DFT results

CCSD(T) with measured sublimation enthalpies gives the reaction Ru(CH2CHCHCH2)(PhEt)(g) → Ru(s) + PhEt(g) + CH2CHCHCH2(g) (PhEt: ethylbenzene) a change in enthalpy on reaction, ΔH, at 298 K of -0.55 eV. CCSD(T) with measured sublimation enthalpies predicts that the reaction Zn(C2H5)2(g) + MoO2Cl2(g) → Mo(s) + ZnCl2(g) + C2H6(g) + 2 CO(g) + 2 H2(g) has a change in enthalpy on reaction, ΔH, at 298 K of -0.01 eV.